DFT results

## Co4PdPt4Ni4 [I4/m]
EAM (force field) results
c44: 86.21 GPa
maximum phonon frequency at Γ (simulation cell): 259.2 cm⁻¹
ΔH_mix relative to Co4Pt5Ni4 (I4/m) and Co4Pd5Ni4 (I4/m): 2.413 meV per atom
ν_H: 0.376
polycrystalline longitudinal elastic wave velocity v_l: 4.431 km s⁻¹
polycrystalline transverse sound velocity: 1.973 km s⁻¹

## TlAt [Fm-3m], (001) surface, slab thickness = 3.5 Å
HSE06 results
E_vac − E_CBM: 2.62 eV